First-principles data

Calculations on MgNiGe (space group Pnma) with r²SCAN (remark: not checked against measurements) yield an areal ballistic conductance for transport normal to the (111) plane of 0.590 ×10¹⁵ S/m² and an orientation-averaged ballistic conductance per unit area of 0.535 ×10¹⁵ S/m². Calculations on SiH3SiH2 adsorbed on Si-terminated TaSi2(10-12) with optB88-vdW//rev-vdW-DF2 (remark: the same calculation in rev-vdW-DF2 missed its lab check) yield an energy of formation from SiH4(g) and H2(g) of -1.00 eV. Calculations on a shorted capacitor of wurtzite Al0.67Sc0.33N (0001) between Re(0001) electrodes (8 cation planes thick, ordered alloy with zigzag chains of the rarer cation, hcp Re strained to fit the film, abrupt single-domain model) with TASK on r2SCAN+rVV10 geometries (remark: not checked against measurements) yield an out-of-plane E-field in the film (negative if depolarizing) of 0.5 MV/cm. With r2SCAN+rVV10, we obtain for H2S adsorbed on Ru(0001)-(2×2)-O with 0.25 ML O in hcp hollows (intact molecule, surface coverage 0.99 nm^-2) a net QTAIM charge of the adsorbate of 0.14 e and a ΔWF on adsorption of -0.57 eV. With TASK on r2SCAN+rVV10 geometries, we obtain for a shorted capacitor of wurtzite Al0.67Sc0.33N (0001) between Zr-ended ZrB2(0001) electrodes (8 cation planes thick, ordered alloy with zigzag chains of the rarer cation, AlB2-type ZrB2 strained to fit the film, abrupt single-domain model) (remark: not checked against measurements; carriers spilled into the film in r2SCAN+rVV10, so barriers and fields reflect a pinned band edge, not the interface) an out-of-plane E-field in the film (negative if depolarizing) of 10.3 MV/cm. Calculations on the reaction Si2H6* → 2 SiH3* on Si-terminated CoSi2(111) precovered with 1.8 PF3 per nm² (simulation cell of 1.12 nm² in the surface plane) with harmonic transition-state theory on optB88-vdW//rev-vdW-DF2 (remark: the same calculation in rev-vdW-DF2 missed its lab check on clean surfaces' barriers) yield a log10 k_fwd (s⁻¹) at 200 °C of 1.1, a log10 k_fwd (s⁻¹) at 300 °C of 2.8, a log10 k_fwd (s⁻¹) at 400 °C of 4.0, a log10 of the reverse rate constant in s⁻¹ at 300 °C, per site at unit coverages of -5.5 and a common logarithm of the reaction probability per surface collision from the gas phase at 300 °C, layer blocking not included of -7.8. With r²SCAN, we obtain for monoclinic (P21/c) HfO2 with Ca on 3.12% of the cation sites and compensating vacancies on 1.56% of the O sites (clamped to the polar phase's (111) plane at +3% biaxial strain, in its own lowest orientation, one quasi-random Hf31CaO63 cell) (remark: not checked against measurements) a shortest edge length of the pseudo-cubic unit cell of 4.983 Å, a pseudocubic lattice parameter bpc, with apc ≤ bpc ≤ cpc of 5.158 Å and a max(apc, bpc, cpc) of 5.334 Å. With r2SCAN with half a core hole, we obtain for an O atom (of a hydroxyl; neighbours Ga at 1.99 Å (which has 4 O), In at 2.24 Å (6 O), In at 2.25 Å (6 O); H at 0.988 Å; 0.99 Å from the defect) at interstitial H (charge +1; as a hydroxyl; nearest metals In at 2.6 Å, Ga at 2.6 Å, In at 2.7 Å, Ga at 2.7 Å and Ga at 3.0 Å) in In-Ga-Zn oxide (amorphous, 2:2:1 metal atomic ratio) (remark: such values missed their lab check; a learned potential made the glass) an oxygen K-edge absorption threshold shift ΔE relative to the same atom in the absence of the defect of 2.29 eV and an O K-edge XAS centroid shift vs. the same atom in the defect-free structure of 1.32 eV. With HSE06 on r2SCAN+rVV10 geometries, we obtain for wurtzite Ga0.75Sc0.25N doped with O (12.5% of anion sites), charge-compensated by cation vacancies (4.17% of cation sites) (zero external stress, single Ga34Sc12N42O6 SQS cell, lowest-lying free (unconstrained) switching path found, 48-f.u. cell) (remark: not checked against measurements) a polarisation switching barrier of 73.5 meV per formula unit. With ωB97M-V/SMD//B3LYP-D4, we obtain for the cleavage of the Ge–Sn bond by HF in water for the GeH2(OH)-SnH3 cluster model of GeSn (3 added explicit waters, c(etchant) = 1 mol/L, associative path instead of the lowest path located) (remark: this method missed its lab check; rough, as a constrained structure stands in for a saddle) a free energy of activation ΔG_act (25 °C, max. rise from reactants or any prior minimum) of 117.1 kJ/mol. Calculations on one impact of a neutral 25 eV F atom on fluorinated monoclinic HfO2(-111), with 18.3 F per nm² (incident along the normal, on a line that passes 1.14 Å from F 1.0 Å above the top and 1.30 Å from Hf 0.5 Å below the top, slab at 0 K) with r²SCAN (remark: not checked against measurements; one trajectory, not a mean) yield a lasting energy change (of the relaxed slab holding the F and whatever left it, at rest, over the untouched slab and the free projectile) of -0.63 eV. Calculations on the gas-phase reaction Ti(OH)(OMe)3 → Ti(OMe)3 + OH with a collision-limit estimate on ωB97M-V//PBE0-D3(BJ) (remark: not checked against measurements) yield a log₁₀ of the upper-bound high-pressure-limit rate coefficient in s⁻¹ at 200 °C of -27.6, a log₁₀ of the upper-bound high-pressure-limit rate coefficient in s⁻¹ at 300 °C of -19.4 and a log₁₀ of the upper-bound high-pressure-limit rate coefficient in s⁻¹ at 400 °C of -13.7. Calculations on SiI on the Si-terminated (111) surface of C54-phase TiSi2 with rev-vdW-DF2 (remark: this method missed its lab check) yield a formation energy (gas-phase references: SiH4, HI, H2) of -1.13 eV. Calculations on a C atom (in C9H23HfN2O; bonded to 3 H and N; 3.0 Å above the adsorbate-free surface's top heavy atom) of the adsorbed product of the step O-Hf(NEtMe)3* + iPrOH → O-Hf(NEtMe)2(OiPr)* + HNEtMe (earlier: Hf(NEtMe)4 binds at O-H and loses NEtMe as HNEtMe) on hydroxylated α-cristobalite SiO2(101) (single silanols, 4.9 OH/nm²) (adsorbate coverage of 0.61 per nm²) with HSE06 ΔSCF on r2SCAN+rVV10 geometries (remark: its lab check passed, but had no case like this; the product may have lower forms) yield a C 1s binding energy (referenced to the vacuum level of the adsorbate-free surface, calibrated to one measured line) of 291.03 eV. With transition-state theory on r2SCAN+rVV10, we obtain for (dimethylamino)dimethyl(3,3,3-trifluoropropyl)silane adsorbed on clean W(110) (10 Pa gas pressure, 1.13 nm² cell) a log₁₀ of the equilibrium fractional surface coverage of the undissociated molecule at 250 °C, reactions excluded of -1.5. With scalar-relativistic CCSD(T), we obtain for a free pair of neutral xenon and platinum atoms (lowest-energy electronic solution found, vs. two non-interacting atoms) (remark: not checked against measurements) a two-body interaction energy at 0.45 Å separation of 6222.6 eV, a two-body interaction energy at 0.5 Å separation of 4504.1 eV, a two-body interaction energy at 0.6 Å separation of 2524.7 eV, a two-body interaction energy at 0.7 Å separation of 1464.3 eV, a two-body interaction energy at 0.8 Å separation of 880.4 eV and a two-body interaction energy at 1 Å separation of 349.3 eV. Calculations on Cl-doped SnO2 (P42/mnm, 1.56% of O sites substituted, 8.6×10²⁰ cm⁻³) (neutral dopants in a periodic supercell, undoped r2SCAN lattice parameters, C2v site symmetry, without SOC) with TASK on r2SCAN geometries (remark: not checked against measurements; another form is close in energy, and other methods may prefer it) yield a Fermi level position above the conduction band edge of the undoped host in the rigid-band approximation (RBA) at the same electron count of 1.036 eV and a DOS(EF) of the pristine host under equivalent rigid-band electron doping of 1.5e+21 per eV per cm³. With r2SCAN + Landauer transport, we obtain for the D022 Al3Ti(112) / 7.3 Cl atoms per nm² / D022 Al3Ti(112) junction (aligned leads with parallel close-packed rows, layers given bottom to top) (remark: this method missed its lab check on sharp joins of pure metals; an idealized interface; it has moments that may be an artifact) an area-normalized resistance of 6.02 fΩ m², a mean electron reflection probability of 75.6 % and a Landauer conductance per unit area of 0.1257 ×10¹⁵ S/m². With DD-RSH-CAM, we obtain for hafnium at the tantalum position in Ta3N5 (space group Cmcm) (Wyckoff 4c, CN = 6 (N), d_avg = 2.08 Å) (remark: this method missed its lab check) a maximum stable charge state, q_max of 3 e and a q_min (lowest stable charge state) of -1 e. Calculations on a Ga atom (bonded to 4 O at 1.82 to 1.86 Å) in underdense amorphous InGaZnO4 of density 5.53 g/cm³ (sample 2, generated by quenching, no defect introduced) with LAK on r2SCAN geometries (remark: such values missed their lab check; a learned potential made the glass; the sign means little, as η is near 1) yield a ⁷¹Ga quadrupolar coupling constant C_Q of -12.6 MHz. With HSE06, we obtain for H at an interstitial site in amorphous In-Ga-Zn oxide (In:Ga:Zn = 3:1:1 at. ratio) (remark: a learned potential made the glass; not checked against measurements; leaves out levels buried in the valence band; some of its traps are shallow in r2SCAN, and may ionise in a larger cell) a standard deviation over sites of the filled Kohn-Sham defect level (charge -1, as a hydroxyl beside two trapped electrons) of 0.37 eV. With binary-encounter-Bethe (BEB) theory on Hartree-Fock orbitals with an ωB97M-V threshold, we obtain for gaseous (CF3)2C=CH2 (name: hexafluoroisobutene) (remark: not checked against measurements) an electron-impact total ionization cross section (TICS) at 12 eV of 0.0133 Å², an electron-impact total ionization cross section (TICS) at 15 eV of 0.276 Å², an electron-impact total ionization cross section (TICS) at 20 eV of 1.12 Å², an electron-impact total ionization cross section (TICS) at 30 eV of 4.44 Å², an electron-impact total ionization cross section (TICS) at 50 eV of 8.66 Å² and an electron-impact total ionization cross section (TICS) at 70 eV of 10.5 Å². Calculations on the solution-phase reaction HF + SiF(CH2SiH3)3 → SiH3(CH3) + SiF2(CH2SiH3)2 (solvent: water) (purely implicit solvation in pure water, undissociated molecules at 1 M) with PBE0-D3(BJ)/SMD//B3LYP-D4 (remark: checked against only a few measurements; the continuum hydrates HF too weakly) yield a ΔrG(25 °C) of -121.5 kJ/mol. Calculations on S at the Σ3 (111)[1-10] symmetric tilt grain boundary in bcc Mo (interstitial occupancy, solute areal density of 5.82×10¹⁴ cm⁻²) with PBEsol + Landauer transport (remark: the same calculation in r2SCAN missed its lab check on pure metals' clean boundaries; the solute changed the boundary's structure; may not be converged) yield a ΔRA relative to the clean boundary of 0.444 fΩ m², an area-normalized resistance of 1.22 fΩ m², a mean electron reflection probability of 60.3 % and a Landauer conductance per unit area of 0.4957 ×10¹⁵ S/m². With rev-vdW-DF2, we obtain for Cp/Rh(111) (simulation cell of 1.01 nm² in the surface plane) a surface work function at 4.0 adsorbates/nm² of 3.58 eV and a mean atoms-in-molecules (Bader) net charge per adsorbate at 4.0 per square nanometre of -0.31 e. With r²SCAN, we obtain for Hf0.5Zr0.5O2 (Pca2₁) doped with Ge at 6.25% of the cation sublattice (fully relaxed, single Hf15Zr15Ge2O64 SQS) (remark: not checked against measurements; uncertain, as one strain is very soft) a Hill average of the bulk modulus, KH of 183 GPa and an isotropic aggregate shear modulus, (GV + GR)/2 of 92 GPa. Calculations on o-Hf0.25Zr0.75O2 (Pca2₁, polar) with 6.25% of O sites vacant and uncompensated (unstressed, one Zr24Hf8O60 special quasi-random structure, single-domain, long axis labelled 1, positive 3 along the polarization relative to the fluorite parent phase) with r2SCAN+rVV10 yield a clamped-ion piezoelectric constant e33 of 0.64 C m⁻², an internal-strain contribution to the piezoelectric constant e33 of -2.81 C m⁻² and a clamped-ion elastic stiffness constant c33 of 399 GPa. With PBEsol on r2SCAN geometries, we obtain for P on N's site at the prismatic stacking fault on (11-20) in GaN (space group P63mc) (with a shift of 1/2[1-101], charge 0) (remark: not checked against measurements) a ΔE_seg (site adjacent to the fault plane, nearest position, negative = segregation favored) of -0.231 eV. Calculations on gaseous AlCl2(AsH3) (name: (arsine)dichloroaluminium) with binary-encounter-Bethe (BEB) theory on Hartree-Fock orbitals with an ωB97M-V threshold (remark: not checked against measurements) yield an electron-impact total ionization cross section (TICS) at 50 eV of 14.1 Å², an electron-impact total ionization cross section (TICS) at 70 eV of 14.3 Å², an electron-impact total ionization cross section (TICS) at 100 eV of 13.4 Å², an electron-impact total ionization cross section (TICS) at 200 eV of 9.97 Å², an electron-impact total ionization cross section (TICS) at 500 eV of 5.57 Å² and an electron-impact total ionization cross section (TICS) at 1000 eV of 3.30 Å². With harmonic transition-state theory on r2SCAN+rVV10//rev-vdW-DF2, we obtain for dissociation of adsorbed MoOBr2 into MoBr2* and O* on Si-terminated t-MoSi2(112) (tetragonal) (remark: the same calculation in rev-vdW-DF2 missed its lab check on barriers) a log10 k_fwd (s⁻¹) at 200 °C of 9.0, a log10 k_fwd (s⁻¹) at 300 °C of 9.7, a log10 k_fwd (s⁻¹) at 400 °C of 10.1 and a log10 of the reverse rate constant in s⁻¹ at 300 °C, per site at unit coverages of 4.4. Calculations on the reaction MoO(NH2)(g) → MoO(g) + NH2(g) with ωB97M-V//ωB97X-D3(BJ) (remark: not checked against measurements) yield a bond dissociation energy D_0 of 4.01 eV. With PBEsol, we obtain for tetragonal (P42/nmc) Hf0.5Zr0.5O2:Ga with Ga at a cation-site fraction of 12.5% and compensating V_O at an O-site fraction of 3.12% (epitaxially strained to the (111) plane of the polar phase at -2% biaxial strain, in its own lowest-energy orientation, single Hf14Zr14Ga4O62 SQS) (remark: not checked against measurements; the tetragonal cell is distorted, and is tetragonal only on average) an average high-frequency dielectric constant ε∞ of 5.21.